DFT results

crystal, symmetry, system, functional, remark, co-adsorption energy of neighbouring H2 fragments from a machine-learning interatomic potential at its own optimised geometries [eV]
TaW3B4, "Pmm2, no. 25", (111) surface plane, "PET-MAD, on structures that it relaxed and DFT didn't", "on the WB side of (111), next to Ta and W", -0.67